Computed values

| compound | case | method | remark | result |
|---|---|---|---|---|
| gaseous ZnI | - | ωB97M-V//PBE0-D3(BJ) | - | ground-state spin multiplicity, M = 2S + 1 2 |
| gaseous Ir(nacnac)3 | nacnac: N,N'-dimethyl-2,4-pentanediiminato | ωB97M-V//PBE0-D3(BJ) | - | ground-state spin multiplicity, M = 2S + 1 1 |
| gaseous ReO2F2⁻ | anion of: difluorodioxorhenium | ωB97M-V//ωB97X-D3(BJ) | - | spin multiplicity of the lowest electronic state 1 |
| gaseous Pt(OH)2 | name: dihydroxoplatinum | ωB97M-V//ωB97X-D3(BJ) | a ground state's spin is unsure | spin multiplicity of the lowest electronic state 3 |
| gaseous Sn(CF3) | name: (trifluoromethyl)tin | ωB97M-V//ωB97X-D3(BJ) | - | spin multiplicity of the lowest electronic state 2 |
| gaseous Cu(OEt)⁺ | cation of: ethoxocopper | ωB97M-V//ωB97X-D3(BJ) | - | spin multiplicity of the lowest electronic state 2 |
| gaseous RuH(CO) | name: carbonylhydridoruthenium | ωB97M-V//ωB97X-D3(BJ) | - | spin multiplicity of the lowest electronic state 2 |
| gaseous RuI2 | - | ωB97M-V//PBE0-D3(BJ) | spin-orbit coupling is treated only roughly | ground-state spin multiplicity, M = 2S + 1 5 |
| gaseous Ni(O2CH)2⁺ | cation of: bis(formato)nickel | ωB97M-V//ωB97X-D3(BJ) | - | spin multiplicity of the lowest electronic state 2 |
| gaseous W(C6H6)⁻ | anion of: (benzene)tungsten | ωB97M-V//ωB97X-D3(BJ) | a ground state's spin is unsure | spin multiplicity of the lowest electronic state 2 |
| gaseous Co(MeCp)(cod) | cod: 1,5-cyclooctadiene | ωB97M-V//PBE0-D3(BJ) | - | ground-state spin multiplicity, M = 2S + 1 1 |
| gaseous InCl(OH2) | name: aquachloroindium | ωB97M-V//ωB97X-D3(BJ) | - | spin multiplicity of the lowest electronic state 1 |
| gaseous tBu⁻ | anion of: tert-butyl radical | ωB97M-V//ωB97X-D3(BJ) | the ion is at best metastable | spin multiplicity of the lowest electronic state 1 |
| gaseous MoSCl2⁺ | cation of: dichlorosulfidomolybdenum | ωB97M-V//ωB97X-D3(BJ) | - | spin multiplicity of the lowest electronic state 2 |
| gaseous IrMe(CO)3 | name: tricarbonyl(methyl)iridium | ωB97M-V//ωB97X-D3(BJ) | - | spin multiplicity of the lowest electronic state 1 |
| gaseous RhCp(chd)⁻ | rearranged, anion of: (1,3-cyclohexadiene)(cyclopentadienyl)rhodium | ωB97M-V//ωB97X-D3(BJ) | the ion is at best metastable | spin multiplicity of the lowest electronic state 2 |